- 3C-carborundum (#216), W incorporated on the Si sublattice, 3C polytype, charge 0, spin 1, about Td symmetry, nucleus: Si with 4 C at 1.88 to 1.89 Å, 6.18 Å from the atom with the most spin, mean of 12 alike: DD-PBE0 on HSE06 geometries (remark: the isotropic part lacks core polarization) ²⁹Si a_iso -1.35 MHz, b(²⁹Si) (A∥ = a + 2b) -0.09 MHz
- Si (elemental silicon), interstitial Ca atom, charge 0, spin 1, about C3v symmetry, nucleus: Si with 4 Si at 2.31 to 2.49 Å and 1 Ca at 2.56 Å, 2.56 Å from the atom with the most spin, mean of 3 alike: PBEsol on HSE06 geometries (remark: probably depends on the cell's size; the isotropic part lacks core polarization) ²⁹Si a_iso -38.8 MHz, b(²⁹Si) (A∥ = a + 2b) -0.51 MHz